Calculated properties

With DFT-PBEsol, we obtain for K2CsNbO4 (I-4) a static dielectric constant of 6.2. With DFT-r2SCAN, we obtain for Cl8 Hf1 Th1 (I-4m2, no. 119) a static dielectric constant of 14.2. With DFT-r2SCAN, we obtain for Hg2 In1 K1 Se4 (I222, no. 23) (strained +4.5% in shear between [100] and [010]) a static dielectric constant of 9.4. With DFT-PBEsol, we obtain for Ca1 F6 Pd1 (Fm-3m, no. 225) ((111) in-plane biaxial strain of +1%) a static dielectric constant of 4.9. Calculations on Cd1 N2 Si1 (I-42d, no. 122) ((001) in-plane biaxial strain of +2.4%) with DFT-PBEsol yield a static dielectric constant of 12.2. With DFT-r2SCAN, we obtain for Br4 Cl2 Rb2 Ti1 (I4/mmm, no. 139) a static dielectric constant of 8.0. Calculations on Be2 P4 Si1 Sn1 (I-4, no. 82) ((001) in-plane biaxial strain of +2%) with DFT-r2SCAN yield a static dielectric constant of 11.1. Calculations on Ca1 H1 N1 (I4mm, no. 107) with DFT-r2SCAN yield a static dielectric constant of 14.0.